When GaZn3Cu4 (Im-3m) is calculated with DFT (r2SCAN), the average volume per atom is 12.6 Å^3/atom. We ran r2SCANh on ScAgS2 (Pnma) and found that its average volume per atom is 20.0 Å^3/atom. When FePdO2 (R-3m) is calculated with r2SCAN+U, the average volume per atom is 11.7 Å^3/atom. When Pt2MoO4 (R-3m) is calculated with DFT (r2SCAN), the average volume per atom is 13.1 Å^3/atom. When palladium dioxide (PdO2) (P-3m1) is calculated with rev-vdW-DF2, the average volume per atom is 11.5 Å^3/atom. We ran r2SCAN+U on Cu2Pd2O3 (I41/amd) and found that its average volume per atom is 13.2 Å^3/atom. We ran r2SCAN+rVV10 on BiRbO2 (Pbcn) and found that its average volume per atom is 20.3 Å^3/atom. We ran DFT (r2SCAN) on YIrN2 (R-3m) and found that its average volume per atom is 11.6 Å^3/atom.